First-principles data

| Crystal | Space group | Theory | Result |
|---|---|---|---|
| Ra<sub>2</sub>PtH<sub>4</sub> | I4/mmm, No. 139 | r2SCAN meta-GGA | mean electron mass 0.56 electron masses |
| cesium dodecachlorododecaborate (Cs<sub>2</sub>B<sub>12</sub>Cl<sub>12</sub>) | R-3, No. 148 | r2SCAN shifted to the HSE06 gap | refractive index at 589 nm (across c) 1.73; refractive index at 589 nm (along c) 1.72 |
| CaMo13P9 | P-6m2 | r2SCAN meta-GGA | mean interband ε2 from 800 to 2500 nm 50 |
| K<sub>3</sub>Cd<sub>2</sub>OsO<sub>6</sub> | C2/m, No. 12 | r2SCAN meta-GGA | mean Bader basin volume (K) 17.4 Å³; mean Bader basin volume (Cd) 15.2 Å³; mean Bader basin volume (Os) 11.1 Å³; mean Bader basin volume (O) 13.3 Å³ |
| phenakite-type LiGaSiO<sub>4</sub> | - | r2SCAN shifted to the HSE06 gap | refractive index at long wavelengths 1.60; electronic permittivity 2.57; refractive index at 589 nm 1.62; birefringence at long wavelengths 0.012; birefringence at 589 nm 0.013; Abbe number 68 |
| C<sub>8</sub>H<sub>17</sub>BrN<sub>2</sub> | P2<sub>1</sub>, No. 4 | r2SCAN+rVV10 | energy of formation -0.15 eV per atom |
| Sc<sub>5</sub>Mg<sub>2</sub>Rh<sub>2</sub>Pt | P4/mbm, No. 127 | r2SCAN meta-GGA | unscreened plasma energy of free electrons 2.65 eV; least unscreened plasma energy over polarisations 2.15 eV; lowest plasmon 11.88 eV; plasmonic quality −ε1/ε2 at 633 nm 0.37; sunlight absorbed by an opaque piece 40 %; daylight through a 10 nm film 33 % |
| K2WCl2F4 | C2/m | r2SCAN+U | electron density of states mass 13 m_e; effective density of conduction states at 300 K 1.2e+21 per cm³; distance to the next conduction band of its spin 0.98 eV; hole mass 24 m_e; hole density of states mass 11 m_e; effective density of valence states at 300 K 8.9e+20 per cm³ |
| barium bismuth niobate (BaBi<sub>2</sub>Nb<sub>2</sub>O<sub>9</sub>) | I4/mmm, No. 139 | r2SCAN meta-GGA | mean Bader charge (Ba) 1.58 e; mean Bader charge (Bi) 1.99 e; mean Bader charge (Nb) 2.86 e; mean Bader charge (O) -1.25 e |
| Mn<sub>3</sub>Co<sub>2</sub> | R-3m, No. 166 | r2SCAN meta-GGA | shear modulus 79.0 GPa; Young's modulus 195 GPa; Poisson ratio 0.24; density 7.61 g/cm³; hydrostatic bulk modulus 123 GPa; universal anisotropy index 1.7 |
| MgPt<sub>6</sub>Sn | P4/mmm, No. 123 | r2SCAN meta-GGA | states at the Fermi level 0.74 per eV per atom |
| CrPd<sub>4</sub>PtP | P4/mmm, No. 123 | r2SCAN meta-GGA | elastic constant (C11) 257 GPa; elastic constant (C12) 178 GPa; elastic constant (C13) 126 GPa; elastic constant (C33) 287 GPa; elastic constant (C44) 60.4 GPa; elastic constant (C66) 113 GPa |